DFT results

1. cubic barium zirconate, at 12 GPa: rigid-ion Morse (force field) minimum optical phonon frequency ω_min at the Γ point (imaginary modes negative) 149.0 1/cm
2. GaIn₅P₅Sb (P3m1): r2SCAN meta-GGA minimum optical phonon frequency ω_min at the Γ point (imaginary modes negative) 27.32 1/cm
3. matlockite-type PbFBr: GGA-PBE minimum optical phonon frequency ω_min at the Γ point (imaginary modes negative) 32.89 1/cm, ε_∞ (isotropic average) 4.894, mean long-wavelength refractive index 2.212
4. 2H-tungsten diselenide, at 4 GPa: DFT-LDA minimum optical phonon frequency ω_min at the Γ point (imaginary modes negative) 39.46 1/cm
5. GeSiO4 (Cmmm), +3.38% shear strain between [001] and [100]: PBE+D3(BJ) minimum optical phonon frequency ω_min at the Γ point (imaginary modes negative) 160.5 1/cm
6. PZT 50/50 (P4/mmm): WC minimum optical phonon frequency ω_min at the Γ point (imaginary modes negative) -203.6 1/cm
7. NiCo₆Cu (Pm): PET-OMat-S (machine-learned potential) minimum optical phonon frequency ω_min at the Γ point (imaginary modes negative) 91.45 1/cm
8. Sn₂GeSiO₈ (P-4m2): rigid-ion Morse (force field) minimum optical phonon frequency ω_min at the Γ point (imaginary modes negative) 26.89 1/cm
9. RuSi₂ (Fm-3m): MACE-MPA-0 (machine-learned potential) minimum optical phonon frequency ω_min at the Γ point (imaginary modes negative) 217.4 1/cm
10. CuPt-ordered AlGaAs₂, -1.5% axial strain in the [1-100] direction: GFN1-xTB (tight binding) minimum optical phonon frequency ω_min at the Γ point (imaginary modes negative) 41.86 1/cm
11. HfZrC2 (P4/mmm): DFT-LDA minimum optical phonon frequency ω_min at the Γ point (imaginary modes negative) 189.1 1/cm
12. LuOBiS₂ (P4/nmm): PBE+D3(BJ) minimum optical phonon frequency ω_min at the Γ point (imaginary modes negative) 25.51 1/cm
13. YHF (F-43m), at 12 GPa: GGA-PBE minimum optical phonon frequency ω_min at the Γ point (imaginary modes negative) 352.2 1/cm
14. Ti₂MoHfO₈ (C222): PET-OMat-S (machine-learned potential) minimum optical phonon frequency ω_min at the Γ point (imaginary modes negative) -97.36 1/cm
15. Ta₄W₃ (R3m): PET-OMat-S (machine-learned potential) minimum optical phonon frequency ω_min at the Γ point (imaginary modes negative) 13.38 1/cm
16. AlGaNP (R3m), at 5 GPa: PBEsol+D3(BJ) minimum optical phonon frequency ω_min at the Γ point (imaginary modes negative) 104.0 1/cm